Calculated properties

Formula; Case; Method; Remark; Result
Si-N bond breaking by acid hydrolysis (H₃O⁺, aqueous) in the Si(NH₂)₃-N(CH₃)SiH₃ cluster model of SiCN; 3 additional explicit water molecules, 1 M etchant, associative mechanism; PBE0-D3(BJ)/SMD//B3LYP-D4; this method missed its lab check; "ΔG(separated reactants → reactant complex) at 25 °C -33.4 kJ mol⁻¹; ΔG of TS1 for Si-O bond formation at 25 °C with respect to the separate reactants -7.8 kJ mol⁻¹; Gibbs energy change from the separated reactants to the first intermediate (adduct) at 25 °C -23.9 kJ mol⁻¹; relative Gibbs energy of TS2 (hydrogen transfer, 25 °C, separated reactants as zero) -4.3 kJ mol⁻¹; Gibbs free energy of the second intermediate (adduct) relative to the separated reactants at 25 °C -11.2 kJ mol⁻¹; Gibbs free energy of TS3 (2 H transfers) relative to the separated reactants at 25 °C -7.0 kJ mol⁻¹"
In-Sb bond breaking by acid hydrolysis (H₃O⁺, aqueous) in the In(OH)₂(H₂O)-SbH₂ cluster model of InSb; explicit solvation by 3 extra waters, 1 molar etchant, hydrolytic mechanism; ωB97M-V/C-PCM//B3LYP-D4; "this method missed its lab check; includes the metal's uptake of water; the metal may hold too few waters"; "ΔG(separated reactants → reactant complex) at 25 °C -36.6 kJ mol⁻¹; Gibbs energy of the first transition state relative to the separated reactants (3 H transfers, 25 °C) 90.5 kJ/mol; ΔG(separated reactants → intermediate) at 25 °C (bond intact, no new groups on the metal other than aqua ligands) 57.1 kJ mol⁻¹; Gibbs energy at 25 °C of the second transition state, where the indium–antimony bond breaks, referenced to infinitely separated reactants 74.7 kJ mol⁻¹; product-complex free energy at 25 °C, referenced to the free reactants 47.3 kJ mol⁻¹"
oxidation by aqueous H₂O₂ of the Si-Si bond at a (100)-like SiF₂-Si edge site of the H-terminated Si10 cage model of silicon; reactants plus 3 explicit H2O, etchant conc. 1 M, multistep oxidative route; ωB97M-V/C-PCM//B3LYP-D4; this method missed its lab check; "ΔG(separated reactants → reactant complex) at 25 °C 33.2 kJ mol⁻¹; G(adduct intermediate) − G(separated reactants) at 25 °C 47.7 kJ mol⁻¹; ΔG‡ of TS2 for Si–O formation with Si–Si cleavage, O–O cleavage and H transfer at 25 °C, measured from the separated reactants 67.2 kJ mol⁻¹; product-complex free energy at 25 °C, referenced to the free reactants -493.5 kJ mol⁻¹"
aqueous oxidation of the Si-Si bond of Si(GeH3)2(OH)-SiH3 (a cluster model of SiGe) by peracetic acid; reactants plus 3 explicit H2O, etchant conc. 1 M, multistep oxidative route; LC-ωPBE-D3(BJ)/SMD//B3LYP-D4; this method missed its lab check; "ΔG(separated reactants → reactant complex) at 25 °C 15.7 kJ mol⁻¹; G(TS1) − ΣG(isolated reactants) at 25 °C (Si–O bond formation and 2 H transfers) 84.0 kJ mol⁻¹; G(adduct intermediate) − G(separated reactants) at 25 °C 83.4 kJ mol⁻¹; ΔG‡ of TS2 measured from the separated reactants at 25 °C (Si–O formation with Si–Si and O–O scission) 109.7 kJ mol⁻¹; product-complex free energy at 25 °C, referenced to the free reactants -497.7 kJ mol⁻¹"
Ge–Si bond cleavage in GeH(GeH₃)(SiH₃)-SiH₃ (a cluster model of SiGe) by OH⁻ in aqueous solution; 3 extra explicit H2O, [etchant] = 1 M, direct route, no adduct; ωB97M-V/C-PCM//B3LYP-D4; this method missed its lab check; "ΔG(separated reactants → reactant complex) at 25 °C 43.4 kJ mol⁻¹; ΔG of the intermediate vs. separated reactants (bond broken, new group bound to the center, 25 °C) 112.6 kJ mol⁻¹; relative Gibbs energy of TS2 (hydrogen transfer, 25 °C, separated reactants as zero) 123.1 kJ mol⁻¹; product-complex free energy at 25 °C, referenced to the free reactants 39.2 kJ mol⁻¹"
reaction Al(OH)₂(H₂O)-OAl(OH)₂(H₂O) + CH3COOH (aq, Al-O cleavage, Al₂O₃ cluster model); 3 added explicit waters, c(etchant) = 1 mol/L, via initial addition of the new group to the metal; ωB97M-V/C-PCM//B3LYP-D4; "this method missed its lab check; includes the metal's uptake of water; the metal may hold too few waters; forms with a further bridge, which can be much lower, were left out"; "ΔG(separated reactants → reactant complex) at 25 °C -16.4 kJ mol⁻¹; activation free energy ΔG‡ from the isolated reactants to TS1 at 25 °C (H transfer with formation of the Al-O bond) 14.9 kJ mol⁻¹; free energy at 25 °C of the intermediate with the bond unbroken and a new non-aqua ligand on the metal centre, relative to the isolated reactants -38.2 kJ mol⁻¹; Gibbs energy at 25 °C of the second transition state, where the aluminum–oxygen bond breaks, referenced to infinitely separated reactants 12.9 kJ mol⁻¹; product-complex free energy at 25 °C, referenced to the free reactants -15.9 kJ mol⁻¹"
the aqueous cleavage of the Si-N bond of Si(OH)2-NH in the ring Si(OH)2NH(SiH2NH)2 (a cluster model of silicon nitride) by acid hydrolysis with H3O⁺; 3 further explicit waters, etchant at 1 mol/L, associative path; ωB97M-V/C-PCM//B3LYP-D4; this method missed its lab check; "ΔG(separated reactants → reactant complex) at 25 °C 8.4 kJ mol⁻¹; ΔG of TS1 for Si-O bond formation at 25 °C with respect to the separate reactants 24.8 kJ mol⁻¹; Gibbs energy change from the separated reactants to the first intermediate (adduct) at 25 °C 18.0 kJ mol⁻¹; Gibbs free energy of the second intermediate (adduct) relative to the separated reactants at 25 °C 44.4 kJ mol⁻¹; product-complex free energy at 25 °C, referenced to the free reactants -55.2 kJ mol⁻¹"
Si–N bond cleavage by HF together with H₃O⁺ in the silicon nitride cluster model Si(NHSiH₃)₂(NH₂)-NH₂ in aqueous solution; 3 additional explicit water molecules, 1 M preassociated etchant, associative pathway; ωB97M-V/C-PCM//B3LYP-D4; this method missed its lab check; "ΔG(separated reactants → reactant complex) at 25 °C -29.1 kJ mol⁻¹; G(TS1) − ΣG(isolated reactants) at 25 °C (Si–F bond formation and 2 H transfers) -17.0 kJ mol⁻¹; Gibbs energy change from the separated reactants to the first intermediate (adduct) at 25 °C -56.6 kJ mol⁻¹; Gibbs free energy of the second intermediate (adduct) relative to the separated reactants at 25 °C -107.6 kJ mol⁻¹; product-complex free energy at 25 °C, referenced to the free reactants -159.9 kJ mol⁻¹"
hydrolysis of the Si–O bond in SiH₂(OSiH₃)–OSiH₃ (hydrogen silsesquioxane cluster model) in water; model with 3 extra explicit waters, reacting associatively in pure water; ωB97M-V/SMD//B3LYP-D4; this method missed its lab check; "ΔG(separated reactants → reactant complex) at 25 °C 26.7 kJ mol⁻¹; Gibbs energy change from the separated reactants to the first intermediate (adduct) at 25 °C 44.8 kJ mol⁻¹; relative Gibbs energy of TS2 (hydrogen transfer, 25 °C, separated reactants as zero) 76.1 kJ mol⁻¹; Gibbs free energy of the second intermediate (adduct) relative to the separated reactants at 25 °C 74.5 kJ mol⁻¹; product-complex free energy at 25 °C, referenced to the free reactants 31.0 kJ mol⁻¹"
Si(OSiH₃)₂(NH₂)-NHSiH₃ + OH⁻ reaction in water (Si–N cleavage, silicon oxynitride cluster model); 3 additional explicit water molecules, 1 M etchant, associative mechanism; r²SCAN-D4/SMD//B3LYP-D4; this method missed its lab check; "ΔG(separated reactants → reactant complex) at 25 °C 27.6 kJ mol⁻¹; ΔG of TS1 for Si-O bond formation at 25 °C with respect to the separate reactants 44.2 kJ mol⁻¹; Gibbs energy change from the separated reactants to the first intermediate (adduct) at 25 °C 9.1 kJ mol⁻¹; relative Gibbs energy of TS2 (hydrogen transfer, 25 °C, separated reactants as zero) 32.5 kJ mol⁻¹; Gibbs free energy of the second intermediate (adduct) relative to the separated reactants at 25 °C 30.9 kJ mol⁻¹; free energy at 25 °C of the third activated complex (cleavage of the Si-N bond) with the separated reactants taken as zero 33.2 kJ mol⁻¹"
reaction of aqueous HF plus H₃O⁺ that breaks the Ti–N bond in a Ti(OH)₃-NHTi(OH)₃ cluster representing the oxidized surface of titanium nitride; reactants plus 3 explicit H2O, preformed etchant complex conc. 1 M, incoming group attaches to the metal first; PBE0-D3(BJ)/SMD//B3LYP-D4; "this method missed its lab check; includes the metal's uptake of water; the metal may hold too few waters; forms with a further bridge, which can be much lower, were left out"; "ΔG(separated reactants → reactant complex) at 25 °C -47.4 kJ mol⁻¹; ΔG of TS1 for Ti-F bond formation at 25 °C with respect to the separate reactants -28.7 kJ mol⁻¹; free energy at 25 °C of the intermediate with the bond unbroken and a new non-aqua ligand on the metal centre, relative to the isolated reactants -73.0 kJ mol⁻¹; Gibbs energy at 25 °C of the second transition state, where the titanium–nitrogen bond breaks, referenced to infinitely separated reactants -54.3 kJ mol⁻¹; product-complex free energy at 25 °C, referenced to the free reactants -135.3 kJ mol⁻¹"
aqueous oxidation of the Si-H bond of Si-H at a corner of a ten-atom cage cut from silicon and capped with H, as on a (111) face (a cluster model of silicon) by HO2⁻; reactants plus 3 explicit H2O, etchant conc. 1 M, multistep oxidative route; r²SCAN-D4/SMD//B3LYP-D4; this method missed its lab check; "ΔG(separated reactants → reactant complex) at 25 °C 17.9 kJ mol⁻¹; ΔG of TS1 for Si-O bond formation at 25 °C with respect to the separate reactants 31.0 kJ mol⁻¹; G(adduct intermediate) − G(separated reactants) at 25 °C 16.6 kJ mol⁻¹; Gibbs free energy of TS2 (H–O bond formation, Si–H and O–O bond cleavage) relative to the separated reactants at 25 °C 39.0 kJ mol⁻¹; product-complex free energy at 25 °C, referenced to the free reactants -410.5 kJ mol⁻¹"